A neutral rhodium vacancy (VRh) (next to 12 Rh) in Rh7Al (Fm-3m, no. 225) (32-atom cell, Al-rich growth conditions) was studied in PET-MAD-S 1.6 (machine-learned potential), where its E_f equals 2.29 eV.

A neutral Zr vacancy in ZrTi2NiSi4 (Pm) (32-atom cell, from the pure elements) was studied in GGA-PBEsol, where its E_f equals 3.03 eV.

Within rMS-RPBEl, a neutral barium vacancy (VBa) (site 4 of 4) in Ba7Sb4O (C2/m, no. 12) (36-atom cell, chemical potentials of the pure elements) (remark: doubtful: it includes the strain energy of another functional's geometry) is found to have an E_f of 2.69 eV.

Within SevenNet-l3i5 (machine-learned potential), a neutral titanium vacancy (VTi) in MgTiPd (P4/nmm, no. 129) (54-atom cell, chemical potentials of the pure elements) (remark: doubtful: it relaxed to a cell whose proportions differ from the given one's by over 8%) is found to have an E_f of 1.89 eV.

Within SevenNet-0 (machine-learned potential), a neutral O vacancy in Ti3InO (Cmcm) (30-atom cell, from the pure elements) is found to have an E_f of 5.85 eV.

A neutral Cd vacancy (site 3 of 4) in MgCd4HgTe6 (Cm) (36-atom cell, from the pure elements) was studied in r²SCAN+D3(BJ)-ATM (remark: doubtful: it includes the strain energy of another functional's geometry), where its E_f equals 3.07 eV.

A neutral iridium antisite on the ruthenium site (IrRu) in Mo5RuIrAl (Pmm2, no. 25) (32-atom cell, chemical potentials of the pure elements) was studied in LDA (remark: doubtful: it includes the strain energy of another functional's geometry), where its E_f equals -0.19 eV.

Within GGA-PBEsol, a neutral manganese vacancy (VMn) in MnPt2Cu5 (Pbam, no. 55) (32-atom cell, chemical potentials of the pure elements) is found to have an E_f of 1.60 eV.

Within MACE-MPA-0 (machine-learned potential), a neutral Te-on-Sc antisite (13-fold site) in Sc6CoTe2 (P-62m) (27-atom cell, from the pure elements) is found to have an E_f of -0.21 eV.

Within r²SCAN, a neutral Se vacancy (3-fold site) in Co5Se8 (I-4m2) (26-atom cell, Co-rich) is found to have an E_f of 1.62 eV.

Within GGA-PBEsol, a neutral Sc vacancy (next to 2 As and 4 Sb) in Sc4AsSb3 (Cmmm) (32-atom cell, from the pure elements) is found to have an E_f of 4.09 eV.

Within r²SCAN, a neutral Ba vacancy (next to 8 Ba, 3 Ga and 4 Ge) in Ba4Ga3Ge (Pmm2) (32-atom cell, from the pure elements) is found to have an E_f of 2.06 eV.

A neutral ruthenium antisite on the yttrium site (RuY) (14-fold site) in Y4RuPt3 (P4/mmm, no. 123) (32-atom cell, chemical potentials of the pure elements) was studied in r²SCAN+SOC (remark: doubtful: it includes the strain energy of another functional's geometry), where its E_f equals 3.72 eV.

Within r²SCAN+SOC, the neutral gold self-interstitial (Au(i)) in La4Pt3Au (Pmm2, no. 25) (32-atom cell, chemical potentials of the pure elements) (remark: doubtful: it includes the strain energy of another functional's geometry) is found to have an E_f of 0.88 eV.

A neutral tin antisite on the arsenic site (SnAs) in Sn3Sb2As (I4/mmm, no. 139) (30-atom cell, chemical potentials of the pure elements) was studied in GGA-PBEsol, where its E_f equals 0.18 eV.

A neutral germanium vacancy (VGe) (site 2 of 7) in ordered Ge0.875Si0.125 (Pm, no. 6) (32-atom cell, Si-rich growth conditions) was studied in AM05 (remark: doubtful: it includes the strain energy of another functional's geometry), where its E_f equals 2.45 eV.

A neutral carbon vacancy (VC) in Zr2C (P-3m1, no. 164) (27-atom cell, C-rich growth conditions) was studied in HSE (remark: doubtful: it includes the strain energy of another functional's geometry), where its E_f equals 2.86 eV.

A neutral Si-on-C antisite (site 4 of 8) in W3Si5C8 (Cm) (32-atom cell, from the pure elements) was studied in r²SCAN+SOC (remark: doubtful: it includes the strain energy of another functional's geometry), where its E_f equals 2.53 eV.

A neutral Te-on-Ge antisite in La4GePTe2 (P2/m) (32-atom cell, from the pure elements) was studied in r²SCAN+SOC (remark: doubtful: it includes the strain energy of another functional's geometry), where its E_f equals -1.36 eV.

A neutral yttrium vacancy (VY) (next to 12 Ni and 4 Y) in MgY3Ni8 (Cm, no. 8) (36-atom cell, chemical potentials of the pure elements) was studied in r²SCAN, where its E_f equals 1.22 eV.

A neutral Zn-on-Hg antisite (site 1 of 2) in MgHg2Zn2Te5 (Cm) (30-atom cell, from the pure elements) was studied in GGA-PBEsol, where its E_f equals -0.55 eV.

A neutral manganese antisite on the germanium site (MnGe) in TiMnCoGe (F-43m, no. 216) (32-atom cell, chemical potentials of the pure elements) was studied in MACE-MPA-0 (machine-learned potential), where its E_f equals 1.13 eV.

Within LDA, the neutral cadmium self-interstitial (Cd(i)) in CdHg5STe5 (Cm, no. 8) (36-atom cell, chemical potentials of the pure elements) (remark: doubtful: it includes the strain energy of another functional's geometry) is found to have an E_f of 0.60 eV.

Within SevenNet-l3i5+D3(BJ) (machine-learned potential), a neutral strontium vacancy (VSr) in Ruddlesden-Popper SrGd2Al2O7 (48-atom cell, chemical potentials of the pure elements) is found to have an E_f of 8.57 eV.

A neutral Sb vacancy (5-fold site) in Sr2Rh4BiSb3 (C222) (30-atom cell, from the pure elements) was studied in r²SCAN+SOC (remark: doubtful: it includes the strain energy of another functional's geometry), where its E_f equals 3.44 eV.

Within r²SCAN, the neutral phosphorus self-interstitial (P(i)) in ordered GaP0.375As0.25Sb0.375 (P3m1, no. 156) (48-atom cell, chemical potentials of the pure elements) is found to have an E_f of 2.12 eV.

Within AM05, a neutral silicon vacancy (VSi) (3-fold site) in Sc3Si5 (P31m, no. 157) (24-atom cell, Sc-rich growth conditions) (remark: doubtful: it includes the strain energy of another functional's geometry) is found to have an E_f of 0.24 eV.

A neutral gold antisite on the magnesium site (AuMg) in Ca3Mg2Au3 (P6_3/mcm, no. 193) (32-atom cell, chemical potentials of the pure elements) was studied in GGA-PBEsol, where its E_f equals -0.20 eV.

A neutral antimony vacancy (VSb) in AgSnSb (F-43m, no. 216) (24-atom cell, chemical potentials of the pure elements) was studied in r²SCAN+D3(BJ) (remark: doubtful: it includes the strain energy of another functional's geometry), where its E_f equals 1.03 eV.

Within r²SCAN+SOC, a neutral Ti vacancy (13-fold site) in Ti6VSb2 (P-62m) (27-atom cell, from the pure elements) (remark: doubtful: it includes the strain energy of another functional's geometry) is found to have an E_f of 2.23 eV.

Within LAK, a neutral nitrogen vacancy (VN) (site 4 of 4) in YSc4GaN6 (P2/m, no. 10) (24-atom cell, chemical potentials of the pure elements) (remark: doubtful: it includes the strain energy of another functional's geometry) is found to have an E_f of 4.38 eV.

Within r²SCAN, a neutral zirconium vacancy (Vac(Zr)) in Zr2VNi3 (R-3m, no. 166) (24-atom cell, chemical potentials of the pure elements) is found to have an E_f of 1.65 eV.